According to PBEsol ΔSCF on r²SCAN+rVV10 geometries, a C atom (in C6H17N2OZr; bonded to 3 H and N; one of 2 alike) of the adsorbed product of the step O-Zr(NEtMe)3* + H2O → O-Zr(NEtMe)2(OH)* + HNEtMe (earlier: Zr(NEtMe)4 binds at O-H and loses NEtMe as HNEtMe) on hydroxylated hexagonal La2O3(0001), with 10.0 OH per nm² (coverage 0.83 per nm²) (remark: not checked against measurements; one of several forms of this termination; the surface is metastable, as it has a lower form; the product may have lower forms; a little less sure, as it converged slowly) has a ΔBE C 1s vs. isolated Zr(NEtMe)4 molecule (C bonded to 3 H and N, 4-atom average) of -1.55 eV.